First-principles data

Formula & Space group & Case & Theory & Remark & Result \\
\hline
bare C54-TiSi2(001) & - & tetrakis(dimethylamido)hafnium adsorbed on a full inhibitor layer of butanal (bound by butanal → C4H7O* + H*; 3.8 per nm²), less one molecule per cell,, 1.57 nm² cell & transition-state theory on optB88-vdW//r2SCAN+rVV10 & not checked against measurements; the inhibitors move aside, over an unknown barrier; the slab has a lower form; with estimated vibrations & k$_{B}$ T² d ln k$_{des}$/dT for molecular desorption at 250 °C 1.30 eV; decadic logarithm of the molecular desorption rate constant in s⁻¹ at 150 °C 3.6; decadic logarithm of the molecular desorption rate constant in s⁻¹ at 250 °C 6.6; decadic logarithm of the molecular desorption rate constant in s⁻¹ at 350 °C 8.6 \\
ZnTe & F-43m & W on Zn's site, in the growth that favours it most, with chemical potentials relative to the elements of 0 eV for W and -0.9 eV for Zn & r2SCAN+rVV10 with HSE06 band edges & not checked against measurements & defect formation energy at mid-gap 3.79 eV \\
surface reaction cyclo[C(CH$_{2}$CH$_{3}$)(SiH$_{2}$)CHCHCHCH](ads) → EtCp(ads) + SiH$_{2}$(ads) on Ni-terminated δ-Ni$_{2}$Si(100) (b < a < c setting) & - & - & rev-vdW-DF2 & this method missed its lab check & reaction barrier measured from the adsorbed reactant 1.03 eV \\
gas-phase dissociation ZnCl2(NCMe) → ZnCl2 + MeCN & - & NCMe: acetonitrile & PBE0-D3(BJ)//ωB97X-D3(BJ) & not checked against measurements & bond cleavage energy at 0 K 0.62 eV \\
aqueous Si-N bond rupture in the Si(OSiH$_{3}$)(NH$_{2}$)$_{2}$-NHSiH$_{3}$ cluster model of Si oxynitride with HF$_{2}$⁻ as the etching species & - & 3 additional explicit water molecules, 1 M etchant, associative mechanism & ωB97M-V/SMD//B3LYP-D4 & this method missed its lab check & ΔE(IM3, adduct) relative to separated reactants -77.7 kJ/mol; ΔE$_{elec}$ of TS4 (Si–N cleavage) vs. separated reactants -53.5 kJ/mol; electronic energy of the product complex relative to the isolated reactants -133.0 kJ/mol \\
amorphous GeO2 & - & reaction Ge-O + HF → Ge-F + H-O of one molecule with one Ge-O bond, at one 1.77 Å bond picked for a low product, with the attacked Ge bonded to 4 O, and the leaving O to 2 Ge at an angle of 114° to the bond & rev-vdW-DF2 on r2SCAN+rVV10 geometries & the same calculation in r2SCAN+rVV10 missed its lab check on reaction energies; a learned potential made the glass & net reaction energy E$_{rxn}$ (reference: molecule in vacuum and empty glass matrix, negative values favorable) -0.89 eV \\
amorphous In-Ga oxide (In:Ga = 3:1) & - & Ga atom (neighbours O at 1.80, 1.84 and 1.85 Å; H at 1.62 Å; nearest metal Ga at 3.15 Å; 1.62 Å from the defect) at an O vacancy holding two H (charge 0; as two H on metals; the missing O was bonded to 2 In and 2 Ga; nearest metals Ga at 2.1 Å, In at 2.1 Å, Ga at 2.2 Å, In at 2.5 Å and Ga at 3.3 Å) & HSE06 ΔSCF on r2SCAN geometries & not checked against measurements; a learned potential made the glass & Ga 2p BE shift vs. mean Ga BE of the defect-free film -0.26 eV \\
amorphous InGaZnO4 & - & Zn atom (bonded to 5 O at 1.97 to 2.29 Å), defect-free, quenched sample 3 & LAK on r2SCAN geometries & such values missed their lab check; a learned potential made the glass & zinc-67 quadrupolar coupling C_Q -14.9 MHz \\
monoclinic ZrO2 & P21/c & Rh on Zr's site, net spin 2 μB at charge +1 and 1 μB at charge 0 & HSE06 & such energies were too low in their lab check & vertical photoluminescence energy for electron capture at charge +1 3.37 eV; vertical photoionisation energy for electron release from charge state 0 5.03 eV \\
gas-phase dissociation GaMe(NH2)2⁻ → GaMe(NH2)⁻ + NH2 & - & - & ωB97M-V//ωB97X-D3(BJ) & not checked against measurements; the ion is at best metastable & 0 K dissociation energy 2.32 eV \\
the gas-phase dissociative ionization e⁻ + CHCl → CH⁺ + Cl + 2 e⁻ & - & - & r2SCAN-D4//ωB97X-D3(BJ) & a ground state's spin is unsure & thermochemical threshold at 0 K 15.27 eV \\
substitutional Hf on the Mo site next to Te vacancy in freestanding 2H-MoTe$_{2}$ monolayer & - & - & rev-vdW-DF2 & - & favored charge state with the Fermi energy at the gap centre -1 e \\
H-covered GaN(000-1) & - & reaction GaH(g) + H* → GaH2* (insertion in a surface bond) at a surface N atom, H on three top atoms in four, 1.05 nm² cell & r2SCAN+rVV10 & - & ΔZPE‡ (transition state minus adsorbed state) -0.16 eV; zero-point energy correction to the transition-state energy relative to the separated reactants -0.10 eV; ΔZPE_ads before reaction 0.06 eV; difference in zero-point energy between the product and the separated reactants (product minus reactants) 0.00 eV \\
amorphous SiO$_{2}$ with 4.1 OH per 100 Å² of surface & - & reaction C4H10O3P* + H2O → BuPO3H2 + OH* at a full inhibitor layer of butylphosphonic acid (bound by BuPO3H2 + OH* → PC4H10O3* + H2O; 3.4 per nm²), 1.45 nm² periodic slab model & optB88-vdW//r2SCAN+rVV10 & r2SCAN+rVV10 missed its lab check on layers' densities and losses; one patch of a glass that a learned potential made; the slab has a lower form & reaction energy before product desorption, relative to the separated reactants -0.50 eV; ΔE$_{r}$ for non-interacting reactants going to non-interacting products 0.79 eV; ΔE$_{des}$ (gaseous product) 1.29 eV \\
gaseous SiH(NMe2) & - & name: (dimethylamido)hydridosilicon & r2SCAN-D4//ωB97X-D3(BJ) & not checked against measurements & ionisation energy (vertical) 8.16 eV; adiabatic ionization energy (AIE) 7.81 eV \\
Si$_{0.5}$Ge$_{0.5}$(100)-(2×1):H (one H per dimer atom) & - & etch step (*Ge)(*GeH)(*Si)SiH + H(g) → (*Ge)(*GeH)SiH2 + *Si• (H• breaking the Si-Si back bond), at a site with one Si that starts bonded to H at 1.49, Si at 2.36, Ge at 2.40 and Ge at 2.45 Å, whose 2.36 Å bond breaks, 1.22 nm² cell & HSE06-D3(BJ)//r2SCAN+rVV10 with a ωB97M-V cluster correction & not checked against measurements; one random arrangement of the alloy & relative energy of the product (separated reactants = 0) -1.02 eV \\
polar orthorhombic (Pca21) Hf0.5Zr0.5O2 with La on 12.5% of the cation sites, Ge on 6.25% of the cation sites and compensating vacancies on 3.12% of the O sites & - & stress-free, one quasi-random Hf13Zr13La4Ge2O62 cell, lowest unconstrained path found for polarization reversal in 32 formula units & r2SCAN & not checked against measurements & energy barrier for polarization reversal 97.5 meV per formula unit \\
cobalt-doped Hf$_{0.5}$Zr$_{0.5}$O$_{2}$ in the polar Pca2_1 phase, Co on 3.12% of cation sites with compensating V_O on 1.56% of O sites & - & cell and ions relaxed to zero stress, single Zr$_{16}$Hf$_{15}$CoO$_{63}$ SQS cell, single-domain state, 1 along the long axis, 3 along P measured from the fluorite phase & PBEsol & not checked against measurements & piezoelectric stress coefficient e$_{33}$ -1.36 C m⁻²; piezoelectric stress coefficient e$_{31}$ -1.48 C m⁻²; piezoelectric stress coefficient e$_{32}$ -1.62 C m⁻²; piezoelectric stress coefficient e$_{15}$ -0.23 C m⁻²; piezoelectric stress coefficient e$_{24}$ 0.69 C m⁻² \\
HfO$_{2}$ on InGaZn$_{4}$O$_{7}$ (both amorphous) & - & Zn atom (bonded to 5 O at 1.97 to 2.30 Å; 6.1 Å into the amorphous InGaZn4O7 from the interface) in a stack & HSE06 ΔSCF & atoms' shifts narrowly missed their lab check; one small model of the interface & zinc 2p binding energy minus its average over the interior of the amorphous InGaZn$_{4}$O$_{7}$ layer -0.47 eV \\
H$_{2}$O on a fluorinated bixbyite In$_{2}$O$_{3}$(111) slab with 10.1 surface F per nm² & - & molecular adsorption, coverage 0.56 nm⁻² & r2SCAN+rVV10 & not checked against measurements; one of several forms of this termination; a bond of the surface opens & E$_{ad}$ (negative values indicate attraction to the surface) -1.42 eV \\
W(110) surface, no adsorbates or surface termination groups & - & reaction WCl4* → WCl3* + Cl* (further dissociation; following WCl5 → WCl4* + Cl*; the grafted W is bonded to four W of the surface), 1.13 nm² simulation cell & RPBE//r2SCAN+rVV10 & not checked against measurements; other bonds change too & ΔE$_{rxn}$ -1.57 eV \\
a-InGaZnO (In:Ga:Zn = 5:1:3) & - & O atom (bonded to 3 In and 1 Zn; 2.79 Å from the defect) at an O vacancy (charge 0; the missing O was bonded to 3 In and 1 Zn; nearest metals Zn at 1.6 Å, In at 2.0 Å, In at 2.2 Å, In at 2.4 Å and In at 3.6 Å) & r2SCAN & such values missed their lab check; a learned potential made the glass; it may ionize in a larger cell & C_Q(¹⁷O) -1.80 MHz; electric-field-gradient (EFG) asymmetry η 0.87 \\
interstitial H near the SiO$_{2}$/4H-SiC interfaces on both polar faces & - & 2.4 Å into the 4H-SiC from interface 2, the C face, (000-1), of 4H-SiC against SiO2, bonded to 1 C + 1 Si at charge +1, bonded to 1 C at charge -1 & HSE06 & one site in one model; this method missed its lab check & ε(+1/0) − E$_{VBM}$, 4H-SiC 0.36 eV; +1/0 defect level measured down from the conduction-band bottom of 4H-SiC 2.77 eV; thermodynamic charge-state transition energy (+1/0) measured from the valence band top of amorphous SiO$_{2}$ 2.74 eV; (+1/0) charge transition level below the CBM of amorphous SiO$_{2}$ 4.73 eV; ε(0/-1) − E$_{VBM}$, 4H-SiC 2.08 eV; 0/-1 defect level measured down from the conduction-band bottom of 4H-SiC 1.06 eV \\
rutile TiO$_{2}$ & - & Al-vacancy pair (Al$_\text{Ti}$–V$_\text{O}$), charge 0, spin 1/2, about C1 symmetry, nucleus: Ti with 6 O at 1.91 to 2.01 Å, 3.54 Å from the atom with the most spin & PBEsol on HSE06 geometries & hardly checked against measurements for such a metal; the orbital term is left out, and may be large & ⁴⁷Ti anisotropic hyperfine coupling b (A∥ = a + 2b) -0.55 MHz \\